| compound | symmetry | case | method | computed band gap Eg [eV] | expt. |
|---|---|---|---|---|---|
| orthorhombic W2IrCuAl2 | F222 | - | vdW-DF-cx | 0.00 | - |
| tetragonal BaCuSn3 | I4mm | (100) biaxial strain, ε∥ = +1%, ε⊥ = 0 | HSE06 | 0.00 | - |
| w-boron nitride | P63mc | +1.2% uniaxial deformation along [11-20] | DD-r2SCANH | 7.34 | unstrained BN (hexagonal, P63/mmc): band gap = 6.4 eV (approximate) |
| orthorhombic W3Ti | Ama2 | - | HISS+SOC | 0.00 | - |